Relaxed structures from a DFT study of these cases:
- a 2-atom Ta cluster on bare β-Si3N4(0001)
- a single Ta adatom on bare β-Si3N4(0001)
- a 3-atom Ta cluster on bare β-Si3N4(0001)
- a 4-atom Ta cluster on bare β-Si3N4(0001)
- a 5-atom Ta cluster on bare β-Si3N4(0001)
- a 6-atom Ta cluster on bare β-Si3N4(0001)

They can include metastable forms and reference structures, such as a clean host or a free molecule. Learned potentials proposed many of the starting structures, and made any amorphous part.

A slab (H18N60Si45Ta3, net moment 1 μB), relaxed in r2SCAN+rVV10 with the first 60 atoms held:
126
Lattice="13.1581 0 0 -6.5791 11.3953 0 0 0 25.8" pbc="T T F"
H 10.907 0.976 2
H 6.859 1.36 2
H 1.971 1.461 2
H 4.328 4.775 2
H 0.28 5.159 2
H 8.55 5.26 2
H -2.251 8.573 2
H 6.859 8.957 2
H 1.971 9.058 2
H 4.547 1.866 2.36
H -0.658 2.726 2.36
H 9.269 3.005 2.36
H -2.032 5.664 2.36
H 5.922 6.525 2.36
H 2.69 6.803 2.36
H 4.547 9.463 2.36
H -0.657 10.323 2.36
H -3.889 10.601 2.36
N 8.772 0 3.197
Si 10.487 0.212 3.197
Si 7.731 1.379 3.197
Si 1.52 2.207 3.197
N -0.204 2.392 3.197
N 4.609 2.426 3.197
N 8.752 2.779 3.197
N 2.193 3.798 3.197
Si 3.908 4.011 3.197
Si 1.152 5.177 3.197
Si 8.099 6.006 3.197
N -1.97 6.225 3.197
N 6.376 6.19 3.197
N 2.173 6.577 3.197
N -4.386 7.597 3.197
Si -2.672 7.809 3.197
Si 7.731 8.975 3.197
Si 1.52 9.804 3.197
N -0.204 9.989 3.197
N 4.609 10.023 3.197
N -4.406 10.375 3.197
N 4.386 0 4.649
N 10.985 1.02 4.649
N 1.97 1.372 4.649
N 6.782 1.406 4.649
Si 5.059 1.591 4.649
Si -1.152 2.42 4.649
Si 9.251 3.586 4.649
N -2.193 3.798 4.649
N 4.406 4.818 4.649
N 0.203 5.205 4.649
N 8.549 5.171 4.649
Si -1.52 5.39 4.649
Si 5.427 6.218 4.649
Si 2.672 7.384 4.649
N 4.386 7.597 4.649
N -2.173 8.617 4.649
N 1.97 8.969 4.649
N 6.782 9.003 4.649
Si 5.059 9.188 4.649
Si -1.152 10.017 4.649
Si -3.908 11.183 4.649
N 8.77 0.018 6.133
Si 10.499 0.221 6.141
Si 7.732 1.42 6.087
Si 1.488 2.2 6.079
N -0.235 2.382 6.112
N 4.644 2.407 6.114
N 8.747 2.831 6.124
N 2.174 3.807 6.128
Si 3.911 3.955 6.098
Si 1.151 5.192 6.083
Si 8.125 6.023 6.063
N -1.922 6.223 6.118
N 6.399 6.19 6.051
N 2.158 6.613 6.105
N -4.373 7.604 6.126
Si -2.645 7.801 6.082
Si 7.757 9.021 6.104
Si 1.482 9.831 6.061
N -0.236 9.958 6.114
N 4.593 10.001 6.086
N -4.412 10.424 6.114
Si 5.43 6.1 7.429
N 6.804 1.341 7.55
N 2.044 1.443 7.531
N 4.369 4.803 7.518
N -2.285 8.666 7.541
N 6.782 8.942 7.52
N 2.011 9.03 7.535
Si 5.095 9.143 7.488
N 4.385 0.022 7.631
N 10.988 0.98 7.632
N -2.182 3.828 7.606
N 8.516 5.238 7.573
N 0.272 5.271 7.608
Si 2.625 7.436 7.552
N 4.388 7.535 7.648
Si -1.185 10.028 7.648
Si 5.056 1.626 7.691
Si -1.156 2.413 7.654
Si 9.256 3.617 7.657
Si -1.507 5.422 7.67
Si -3.913 11.194 7.663
Si 7.947 1.464 8.799
Si 1.412 2.396 8.777
Si 1.455 5.212 8.822
Si 7.917 6.24 8.798
Si -2.826 7.645 8.783
Si 1.337 10.022 8.766
N 4.492 9.881 8.899
N -0.173 2.481 9.014
N 8.769 2.822 9.048
N 6.262 6.219 8.963
N -2.042 6.26 9.023
N 2.377 6.591 9.046
N -0.237 9.937 9.033
N -4.481 10.435 9.028
N 4.713 2.49 9.065
Si 7.594 9.2 9.11
N 8.772 0.016 9.24
Si 10.599 0.228 9.21
Si 4.108 4.015 9.161
N 2.26 3.807 9.28
N 8.676 7.66 9.291
Ta 4.432 6.696 9.78
Ta 5.385 9.74 10.547
Ta 4.752 7.753 12.062

A slab (H18N60Si45Ta3, net moment 3 μB), relaxed in r2SCAN+rVV10 with the first 60 atoms held:
126
Lattice="13.1581 0 0 -6.5791 11.3953 0 0 0 25.8" pbc="T T F"
H 10.907 0.976 2
H 6.859 1.36 2
H 1.971 1.461 2
H 4.328 4.775 2
H 0.28 5.159 2
H 8.55 5.26 2
H -2.251 8.573 2
H 6.859 8.957 2
H 1.971 9.058 2
H 4.547 1.866 2.36
H -0.658 2.726 2.36
H 9.269 3.005 2.36
H -2.032 5.664 2.36
H 5.922 6.525 2.36
H 2.69 6.803 2.36
H 4.547 9.463 2.36
H -0.657 10.323 2.36
H -3.889 10.601 2.36
N 8.772 0 3.197
Si 10.487 0.212 3.197
Si 7.731 1.379 3.197
Si 1.52 2.207 3.197
N -0.204 2.392 3.197
N 4.609 2.426 3.197
N 8.752 2.779 3.197
N 2.193 3.798 3.197
Si 3.908 4.011 3.197
Si 1.152 5.177 3.197
Si 8.099 6.006 3.197
N -1.97 6.225 3.197
N 6.376 6.19 3.197
N 2.173 6.577 3.197
N -4.386 7.597 3.197
Si -2.672 7.809 3.197
Si 7.731 8.975 3.197
Si 1.52 9.804 3.197
N -0.204 9.989 3.197
N 4.609 10.023 3.197
N -4.406 10.375 3.197
N 4.386 0 4.649
N 10.985 1.02 4.649
N 1.97 1.372 4.649
N 6.782 1.406 4.649
Si 5.059 1.591 4.649
Si -1.152 2.42 4.649
Si 9.251 3.586 4.649
N -2.193 3.798 4.649
N 4.406 4.818 4.649
N 0.203 5.205 4.649
N 8.549 5.171 4.649
Si -1.52 5.39 4.649
Si 5.427 6.218 4.649
Si 2.672 7.384 4.649
N 4.386 7.597 4.649
N -2.173 8.617 4.649
N 1.97 8.969 4.649
N 6.782 9.003 4.649
Si 5.059 9.188 4.649
Si -1.152 10.017 4.649
Si -3.908 11.183 4.649
N 8.785 0.008 6.13
Si 10.497 0.201 6.081
Si 7.735 1.404 6.081
Si 1.499 2.192 6.081
N -0.23 2.352 6.117
N 4.652 2.412 6.112
N 8.757 2.805 6.107
N 2.195 3.786 6.127
Si 3.937 3.973 6.113
Si 1.153 5.145 6.062
Si 8.099 6.004 6.109
N -1.927 6.207 6.119
N 6.364 6.207 6.101
N 2.162 6.557 6.05
N -4.373 7.599 6.127
Si -2.64 7.791 6.084
Si 7.767 9.002 6.065
Si 1.476 9.822 6.104
N -0.233 9.969 6.113
N 4.648 10.012 6.109
N -4.421 10.423 6.117
Si 2.583 7.424 7.435
N 6.796 1.319 7.534
N 2.051 1.445 7.543
N 4.354 4.847 7.54
Si 5.411 6.18 7.544
N -2.239 8.642 7.539
N 6.814 8.931 7.548
N 1.993 9.003 7.529
N 4.399 0.002 7.623
N 10.985 0.94 7.598
Si 9.253 3.586 7.637
N -2.175 3.773 7.601
N 0.261 5.193 7.56
N 8.559 5.199 7.571
Si -1.503 5.369 7.645
Si 5.118 9.198 7.567
Si -3.886 11.216 7.647
Si 5.058 1.608 7.669
Si -1.137 2.387 7.665
N 4.36 7.604 7.686
Si -1.126 10.02 7.678
Si 7.932 1.408 8.783
Si 1.422 2.413 8.786
Si 1.41 5.222 8.799
Si -2.677 7.605 8.801
Si -5.158 9.045 8.779
Si 3.772 11.339 8.816
N -0.167 2.408 9.031
N 4.664 2.471 9.03
N 8.78 2.753 9.014
N -1.951 6.192 9.037
N 6.395 6.242 8.978
N 2.198 6.67 8.956
N 4.496 9.859 9.034
N -4.425 10.439 9.039
Si 4.105 4.015 9.132
Si 8.112 5.96 9.071
N -0.218 9.877 9.057
N -4.354 7.609 9.242
Si 1.404 9.66 9.158
N 2.245 3.845 9.284
N 2.151 11.361 9.275
Ta 3.532 8.014 9.8
Ta 5.326 5.954 10.586
Ta 4.347 7.666 12.185

A slab (H18N60Si45Ta3, net moment 3 μB), relaxed in r2SCAN+rVV10 with the first 60 atoms held:
126
Lattice="13.1581 0 0 -6.5791 11.3953 0 0 0 25.8" pbc="T T F"
H 10.907 0.976 2
H 6.859 1.36 2
H 1.971 1.461 2
H 4.328 4.775 2
H 0.28 5.159 2
H 8.55 5.26 2
H -2.251 8.573 2
H 6.859 8.957 2
H 1.971 9.058 2
H 4.547 1.866 2.36
H -0.658 2.726 2.36
H 9.269 3.005 2.36
H -2.032 5.664 2.36
H 5.922 6.525 2.36
H 2.69 6.803 2.36
H 4.547 9.463 2.36
H -0.657 10.323 2.36
H -3.889 10.601 2.36
N 8.772 0 3.197
Si 10.487 0.212 3.197
Si 7.731 1.379 3.197
Si 1.52 2.207 3.197
N -0.204 2.392 3.197
N 4.609 2.426 3.197
N 8.752 2.779 3.197
N 2.193 3.798 3.197
Si 3.908 4.011 3.197
Si 1.152 5.177 3.197
Si 8.099 6.006 3.197
N -1.97 6.225 3.197
N 6.376 6.19 3.197
N 2.173 6.577 3.197
N -4.386 7.597 3.197
Si -2.672 7.809 3.197
Si 7.731 8.975 3.197
Si 1.52 9.804 3.197
N -0.204 9.989 3.197
N 4.609 10.023 3.197
N -4.406 10.375 3.197
N 4.386 0 4.649
N 10.985 1.02 4.649
N 1.97 1.372 4.649
N 6.782 1.406 4.649
Si 5.059 1.591 4.649
Si -1.152 2.42 4.649
Si 9.251 3.586 4.649
N -2.193 3.798 4.649
N 4.406 4.818 4.649
N 0.203 5.205 4.649
N 8.549 5.171 4.649
Si -1.52 5.39 4.649
Si 5.427 6.218 4.649
Si 2.672 7.384 4.649
N 4.386 7.597 4.649
N -2.173 8.617 4.649
N 1.97 8.969 4.649
N 6.782 9.003 4.649
Si 5.059 9.188 4.649
Si -1.152 10.017 4.649
Si -3.908 11.183 4.649
N -4.417 10.343 6.045
N 8.822 0.035 6.135
Si 10.558 0.196 6.103
Si 7.776 1.41 6.06
Si 1.47 2.212 6.1
N -0.245 2.378 6.108
N 4.646 2.413 6.114
N 8.743 2.837 6.121
N 2.207 3.782 6.136
Si 3.915 3.998 6.093
Si 1.156 5.174 6.121
Si 8.067 5.997 6.077
N 6.335 6.141 6.127
N -1.962 6.229 6.08
N 2.159 6.594 6.12
N 8.751 7.584 6.112
Si -2.687 7.798 6.086
Si 7.705 8.949 6.106
Si 1.548 9.833 6.115
N -0.189 10.033 6.058
N 4.654 9.995 6.131
Si -4.014 11.182 7.447
N 1.905 1.339 7.515
N 6.821 1.337 7.524
N 0.169 4.997 7.503
N 8.664 5.268 7.54
Si -1.51 5.403 7.532
N -2.221 8.681 7.467
Si -1.17 10.012 7.463
N 11.006 1.047 7.597
Si 5.13 1.597 7.571
Si -1.125 2.48 7.643
N 4.389 4.726 7.632
Si 2.606 7.434 7.609
N 6.827 8.988 7.592
N 2.012 9.065 7.572
N 4.347 0.011 7.66
Si 9.226 3.626 7.656
N 10.944 3.832 7.678
Si 5.432 6.176 7.686
N 4.346 7.537 7.67
Si 5.075 9.142 7.673
Si 7.983 1.434 8.78
Si 3.797 3.665 8.825
Si 8.035 6.265 8.767
N -0.175 10.124 8.834
Si 3.854 11.374 8.809
N -1.622 6.487 8.875
N 1.672 6.88 8.938
N -0.028 2.658 8.973
N 8.7 2.843 9.038
N 6.445 6.226 9.019
N 4.595 9.976 9.05
N -4.301 10.381 8.954
N 4.551 2.192 9.068
Si 0.63 4.338 9.106
Si -2.475 8.025 9.103
Si 7.783 9.014 9.081
Si 1.576 1.921 9.185
N -4.238 7.636 9.233
Si 1.501 9.691 9.176
N 8.783 0.014 9.253
N 2.225 3.64 9.309
Ta 3.691 0.095 9.757
Ta 0.082 6.818 9.83
Ta -0.971 9.671 10.501

A slab (H18N60Si45Ta3, net moment 1 μB), relaxed in PBEsol with the first 60 atoms held:
126
Lattice="13.1581 0 0 -6.5791 11.3953 0 0 0 25.8" pbc="T T F"
H 10.907 0.976 2
H 6.859 1.36 2
H 1.971 1.461 2
H 4.328 4.775 2
H 0.28 5.159 2
H 8.55 5.26 2
H -2.251 8.573 2
H 6.859 8.957 2
H 1.971 9.058 2
H 4.547 1.866 2.36
H -0.658 2.726 2.36
H 9.269 3.005 2.36
H -2.032 5.664 2.36
H 5.922 6.525 2.36
H 2.69 6.803 2.36
H 4.547 9.463 2.36
H -0.657 10.323 2.36
H -3.889 10.601 2.36
N 8.772 0 3.197
Si 10.487 0.212 3.197
Si 7.731 1.379 3.197
Si 1.52 2.207 3.197
N -0.204 2.392 3.197
N 4.609 2.426 3.197
N 8.752 2.779 3.197
N 2.193 3.798 3.197
Si 3.908 4.011 3.197
Si 1.152 5.177 3.197
Si 8.099 6.006 3.197
N -1.97 6.225 3.197
N 6.376 6.19 3.197
N 2.173 6.577 3.197
N -4.386 7.597 3.197
Si -2.672 7.809 3.197
Si 7.731 8.975 3.197
Si 1.52 9.804 3.197
N -0.204 9.989 3.197
N 4.609 10.023 3.197
N -4.406 10.375 3.197
N 4.386 0 4.649
N 10.985 1.02 4.649
N 1.97 1.372 4.649
N 6.782 1.406 4.649
Si 5.059 1.591 4.649
Si -1.152 2.42 4.649
Si 9.251 3.586 4.649
N -2.193 3.798 4.649
N 4.406 4.818 4.649
N 0.203 5.205 4.649
N 8.549 5.171 4.649
Si -1.52 5.39 4.649
Si 5.427 6.218 4.649
Si 2.672 7.384 4.649
N 4.386 7.597 4.649
N -2.173 8.617 4.649
N 1.97 8.969 4.649
N 6.782 9.003 4.649
Si 5.059 9.188 4.649
Si -1.152 10.017 4.649
Si -3.908 11.183 4.649
N 8.766 0.026 6.119
Si 10.495 0.154 6.092
Si 7.728 1.394 6.095
Si 1.557 2.198 6.112
N -0.175 2.38 6.058
N 4.668 2.424 6.13
N 8.731 2.823 6.118
N 2.216 3.792 6.128
Si 3.934 4.002 6.09
Si 1.172 5.182 6.092
Si 8.054 6.026 6.07
N -2.013 6.208 6.073
N 6.33 6.155 6.132
N 2.154 6.608 6.121
N 8.741 7.616 6.149
Si -2.692 7.823 6.116
Si 7.712 9.028 6.108
Si 1.522 9.815 6.104
N -0.209 9.988 6.111
N 4.651 9.991 6.125
N -4.399 10.418 6.132
N 10.954 1.002 7.511
Si -1.11 2.29 7.464
N 0.154 5.08 7.463
N 8.621 5.238 7.536
Si -1.525 5.345 7.476
N 2.146 9.085 7.511
N 1.956 1.409 7.596
N 6.849 1.454 7.634
Si 9.205 3.626 7.585
N 4.267 4.885 7.562
Si 2.621 7.43 7.613
N -2.203 8.606 7.568
N 6.777 8.94 7.589
Si -1.133 9.987 7.611
N 4.444 0.009 7.661
Si 5.069 1.631 7.688
N 10.968 3.728 7.695
Si 5.408 6.213 7.679
N 4.346 7.579 7.731
Si 5.01 9.212 7.717
Si -3.882 11.206 7.67
Si 8.066 1.448 8.827
Si 3.686 3.824 8.766
Si 7.965 6.217 8.789
Si -5.183 9.028 8.814
N -2.042 6.155 8.901
N 1.634 6.777 8.945
N -0.066 9.674 8.936
N -0.291 2.377 8.999
N 4.507 2.457 9.044
Si 10.637 0.251 9.109
Si 1.448 2.2 9.091
N 8.978 2.828 9.097
Si 0.833 5.197 9.087
N 6.38 6.155 9.056
Si 1.702 9.779 9.09
N 4.581 10.075 9.087
N -4.328 10.371 9.066
Si -2.496 7.868 9.157
N 8.83 0.051 9.321
N 2.052 3.894 9.259
N -4.324 7.601 9.303
Ta 11.173 3.043 9.773
Ta 0.25 7.894 9.845
Ta -1.371 5.46 10.545

A slab (H18N60Si45Ta3, net moment 1 μB), relaxed in rev-vdW-DF2 with the first 60 atoms held:
126
Lattice="13.1581 0 0 -6.5791 11.3953 0 0 0 25.8" pbc="T T F"
H 10.907 0.976 2
H 6.859 1.36 2
H 1.971 1.461 2
H 4.328 4.775 2
H 0.28 5.159 2
H 8.55 5.26 2
H -2.251 8.573 2
H 6.859 8.957 2
H 1.971 9.058 2
H 4.547 1.866 2.36
H -0.658 2.726 2.36
H 9.269 3.005 2.36
H -2.032 5.664 2.36
H 5.922 6.525 2.36
H 2.69 6.803 2.36
H 4.547 9.463 2.36
H -0.657 10.323 2.36
H -3.889 10.601 2.36
N 8.772 0 3.197
Si 10.487 0.212 3.197
Si 7.731 1.379 3.197
Si 1.52 2.207 3.197
N -0.204 2.392 3.197
N 4.609 2.426 3.197
N 8.752 2.779 3.197
N 2.193 3.798 3.197
Si 3.908 4.011 3.197
Si 1.152 5.177 3.197
Si 8.099 6.006 3.197
N -1.97 6.225 3.197
N 6.376 6.19 3.197
N 2.173 6.577 3.197
N -4.386 7.597 3.197
Si -2.672 7.809 3.197
Si 7.731 8.975 3.197
Si 1.52 9.804 3.197
N -0.204 9.989 3.197
N 4.609 10.023 3.197
N -4.406 10.375 3.197
N 4.386 0 4.649
N 10.985 1.02 4.649
N 1.97 1.372 4.649
N 6.782 1.406 4.649
Si 5.059 1.591 4.649
Si -1.152 2.42 4.649
Si 9.251 3.586 4.649
N -2.193 3.798 4.649
N 4.406 4.818 4.649
N 0.203 5.205 4.649
N 8.549 5.171 4.649
Si -1.52 5.39 4.649
Si 5.427 6.218 4.649
Si 2.672 7.384 4.649
N 4.386 7.597 4.649
N -2.173 8.617 4.649
N 1.97 8.969 4.649
N 6.782 9.003 4.649
Si 5.059 9.188 4.649
Si -1.152 10.017 4.649
Si -3.908 11.183 4.649
N 8.767 0.024 6.12
Si 10.498 0.156 6.1
Si 7.731 1.394 6.099
Si 1.555 2.197 6.118
N -0.178 2.381 6.063
N 4.669 2.423 6.136
N 8.734 2.825 6.125
N 2.213 3.793 6.128
Si 3.933 4.001 6.095
Si 1.169 5.184 6.1
Si 8.055 6.025 6.077
N -2.008 6.205 6.083
N 6.329 6.154 6.138
N 2.151 6.612 6.128
N 8.744 7.615 6.147
Si -2.688 7.822 6.122
Si 7.714 9.027 6.112
Si 1.522 9.813 6.11
N -0.211 9.985 6.117
N 4.652 9.991 6.13
N -4.399 10.42 6.137
N 10.957 1 7.525
Si -1.11 2.291 7.473
N 0.159 5.084 7.484
Si -1.522 5.351 7.495
N 2.14 9.088 7.525
N 1.955 1.411 7.608
N 6.854 1.448 7.641
Si 9.201 3.629 7.597
N 4.265 4.876 7.574
N 8.617 5.242 7.55
Si 2.618 7.433 7.625
N -2.202 8.6 7.582
N 6.783 8.938 7.597
Si -1.136 9.985 7.62
N 4.442 0.01 7.668
Si 5.078 1.629 7.699
N 10.967 3.731 7.713
Si 5.403 6.207 7.688
N 4.346 7.579 7.736
Si 5.019 9.211 7.726
Si -3.886 11.209 7.679
Si 3.71 3.827 8.804
Si 7.959 6.2 8.823
Si -5.202 9.034 8.848
Si 8.048 1.454 8.861
N -2.023 6.157 8.933
N -0.289 2.379 9.008
N 1.641 6.782 8.972
N -0.071 9.685 8.953
Si 10.652 0.247 9.137
Si 1.449 2.186 9.12
N 4.531 2.455 9.065
N 8.964 2.835 9.112
Si 0.851 5.196 9.11
N 6.368 6.149 9.074
Si 1.696 9.788 9.107
N 4.605 10.073 9.104
N -4.328 10.371 9.079
Si -2.502 7.871 9.182
N 8.834 0.056 9.329
N 2.066 3.886 9.277
N -4.335 7.598 9.318
Ta 11.169 3.028 9.812
Ta 0.252 7.907 9.887
Ta -1.366 5.442 10.592

A slab (H18N60Si45Ta3, net moment 1 μB), relaxed in PBEsol with the first 60 atoms held:
126
Lattice="13.1581 0 0 -6.5791 11.3953 0 0 0 25.8" pbc="T T F"
H 10.907 0.976 2
H 6.859 1.36 2
H 1.971 1.461 2
H 4.328 4.775 2
H 0.28 5.159 2
H 8.55 5.26 2
H -2.251 8.573 2
H 6.859 8.957 2
H 1.971 9.058 2
H 4.547 1.866 2.36
H -0.658 2.726 2.36
H 9.269 3.005 2.36
H -2.032 5.664 2.36
H 5.922 6.525 2.36
H 2.69 6.803 2.36
H 4.547 9.463 2.36
H -0.657 10.323 2.36
H -3.889 10.601 2.36
N 8.772 0 3.197
Si 10.487 0.212 3.197
Si 7.731 1.379 3.197
Si 1.52 2.207 3.197
N -0.204 2.392 3.197
N 4.609 2.426 3.197
N 8.752 2.779 3.197
N 2.193 3.798 3.197
Si 3.908 4.011 3.197
Si 1.152 5.177 3.197
Si 8.099 6.006 3.197
N -1.97 6.225 3.197
N 6.376 6.19 3.197
N 2.173 6.577 3.197
N -4.386 7.597 3.197
Si -2.672 7.809 3.197
Si 7.731 8.975 3.197
Si 1.52 9.804 3.197
N -0.204 9.989 3.197
N 4.609 10.023 3.197
N -4.406 10.375 3.197
N 4.386 0 4.649
N 10.985 1.02 4.649
N 1.97 1.372 4.649
N 6.782 1.406 4.649
Si 5.059 1.591 4.649
Si -1.152 2.42 4.649
Si 9.251 3.586 4.649
N -2.193 3.798 4.649
N 4.406 4.818 4.649
N 0.203 5.205 4.649
N 8.549 5.171 4.649
Si -1.52 5.39 4.649
Si 5.427 6.218 4.649
Si 2.672 7.384 4.649
N 4.386 7.597 4.649
N -2.173 8.617 4.649
N 1.97 8.969 4.649
N 6.782 9.003 4.649
Si 5.059 9.188 4.649
Si -1.152 10.017 4.649
Si -3.908 11.183 4.649
N 8.77 0.019 6.148
Si 7.727 1.418 6.096
Si 1.491 2.197 6.088
N -0.234 2.383 6.118
N 4.644 2.408 6.12
N 8.749 2.829 6.131
N 2.171 3.806 6.144
Si 3.909 3.959 6.104
Si 1.143 5.191 6.095
Si 8.131 6.018 6.073
N -1.923 6.224 6.124
N 6.404 6.19 6.055
N 2.158 6.61 6.109
N -4.371 7.604 6.144
Si -2.642 7.806 6.091
Si 7.753 9.018 6.11
Si 1.487 9.83 6.068
N -0.235 9.959 6.121
N 4.59 10.005 6.09
N -4.413 10.424 6.121
Si 10.501 0.23 6.151
Si 5.434 6.102 7.442
N 2.052 1.437 7.541
N 4.365 4.806 7.529
N -2.285 8.68 7.549
N 6.776 8.937 7.529
N 2.018 9.027 7.543
Si 5.085 9.146 7.497
N 4.385 0.027 7.649
N 10.996 0.982 7.647
N 6.797 1.339 7.561
N -2.178 3.829 7.615
N 8.514 5.226 7.584
N 0.266 5.284 7.624
Si 2.624 7.426 7.563
Si 5.046 1.637 7.707
Si -1.145 2.418 7.665
Si 9.26 3.606 7.668
Si -1.516 5.431 7.681
N 4.388 7.536 7.656
Si -1.173 10.038 7.659
Si -3.913 11.182 7.675
Si 7.948 1.456 8.812
Si 1.424 2.401 8.789
Si 1.457 5.208 8.842
Si 7.926 6.239 8.814
Si -2.843 7.659 8.791
Si 1.342 10.028 8.773
N 4.486 9.878 8.922
N -0.169 2.497 9.039
N 6.26 6.216 8.992
N -2.073 6.258 9.042
N 4.72 2.501 9.094
N 8.791 2.81 9.074
N 2.385 6.593 9.074
Si 7.573 9.198 9.126
N -0.238 9.941 9.059
N -4.483 10.43 9.053
Si 10.608 0.254 9.244
Si 4.118 4.039 9.183
N 8.781 0.014 9.274
N 2.274 3.808 9.317
N 8.662 7.673 9.326
Ta 4.44 6.724 9.778
Ta 5.377 9.739 10.564
Ta 4.802 7.739 12.058

A slab (H18N60Si45Ta3, net moment 1 μB), relaxed in rev-vdW-DF2 with the first 60 atoms held:
126
Lattice="13.1581 0 0 -6.5791 11.3953 0 0 0 25.8" pbc="T T F"
H 10.907 0.976 2
H 6.859 1.36 2
H 1.971 1.461 2
H 4.328 4.775 2
H 0.28 5.159 2
H 8.55 5.26 2
H -2.251 8.573 2
H 6.859 8.957 2
H 1.971 9.058 2
H 4.547 1.866 2.36
H -0.658 2.726 2.36
H 9.269 3.005 2.36
H -2.032 5.664 2.36
H 5.922 6.525 2.36
H 2.69 6.803 2.36
H 4.547 9.463 2.36
H -0.657 10.323 2.36
H -3.889 10.601 2.36
N 8.772 0 3.197
Si 10.487 0.212 3.197
Si 7.731 1.379 3.197
Si 1.52 2.207 3.197
N -0.204 2.392 3.197
N 4.609 2.426 3.197
N 8.752 2.779 3.197
N 2.193 3.798 3.197
Si 3.908 4.011 3.197
Si 1.152 5.177 3.197
Si 8.099 6.006 3.197
N -1.97 6.225 3.197
N 6.376 6.19 3.197
N 2.173 6.577 3.197
N -4.386 7.597 3.197
Si -2.672 7.809 3.197
Si 7.731 8.975 3.197
Si 1.52 9.804 3.197
N -0.204 9.989 3.197
N 4.609 10.023 3.197
N -4.406 10.375 3.197
N 4.386 0 4.649
N 10.985 1.02 4.649
N 1.97 1.372 4.649
N 6.782 1.406 4.649
Si 5.059 1.591 4.649
Si -1.152 2.42 4.649
Si 9.251 3.586 4.649
N -2.193 3.798 4.649
N 4.406 4.818 4.649
N 0.203 5.205 4.649
N 8.549 5.171 4.649
Si -1.52 5.39 4.649
Si 5.427 6.218 4.649
Si 2.672 7.384 4.649
N 4.386 7.597 4.649
N -2.173 8.617 4.649
N 1.97 8.969 4.649
N 6.782 9.003 4.649
Si 5.059 9.188 4.649
Si -1.152 10.017 4.649
Si -3.908 11.183 4.649
N 8.771 0.018 6.149
Si 7.727 1.419 6.101
Si 1.491 2.196 6.093
N -0.235 2.381 6.124
N 4.645 2.406 6.126
N 8.748 2.831 6.136
N 2.174 3.806 6.144
Si 3.913 3.96 6.112
Si 1.146 5.192 6.099
Si 8.127 6.019 6.078
N -1.922 6.222 6.13
N 6.398 6.19 6.062
N 2.16 6.612 6.116
N -4.374 7.605 6.142
Si -2.644 7.805 6.096
Si 7.75 9.02 6.118
Si 1.487 9.828 6.075
N -0.236 9.957 6.126
N 4.592 10.001 6.098
N -4.413 10.425 6.127
Si 10.503 0.227 6.157
N 4.371 4.799 7.544
Si 5.436 6.101 7.456
N 6.781 8.947 7.547
Si 5.088 9.15 7.513
N 6.801 1.341 7.57
N 2.047 1.439 7.553
N -2.18 3.827 7.623
N 8.513 5.231 7.594
N 0.27 5.278 7.631
Si 2.62 7.426 7.576
N -2.284 8.669 7.561
N 2.015 9.03 7.558
N 4.386 0.023 7.651
N 10.995 0.976 7.659
Si 5.051 1.632 7.714
Si -1.148 2.413 7.674
Si 9.255 3.61 7.678
Si -1.51 5.427 7.691
N 4.387 7.536 7.673
Si -1.177 10.029 7.668
Si -3.913 11.187 7.684
Si 7.929 1.464 8.846
Si 1.423 2.384 8.824
Si -2.819 7.66 8.828
Si 1.339 10.013 8.808
Si 1.438 5.209 8.877
Si 7.935 6.224 8.85
N 6.265 6.22 9.007
N 4.496 9.878 8.95
N -0.173 2.498 9.053
N 4.723 2.487 9.111
N 8.783 2.818 9.09
N -2.056 6.25 9.063
N 2.376 6.594 9.09
N -0.245 9.936 9.076
N -4.475 10.438 9.072
Si 4.123 4.027 9.208
Si 7.583 9.203 9.151
N 8.771 0.016 9.288
Si 10.606 0.261 9.268
N 2.271 3.805 9.329
N 8.675 7.668 9.341
Ta 4.438 6.715 9.82
Ta 5.382 9.732 10.604
Ta 4.79 7.729 12.119
